First-principles data

TiVMoGa in F-43m / r²SCAN / saturation magnetization: 0.044 T / spin polarization ratio at the Fermi level: -12 %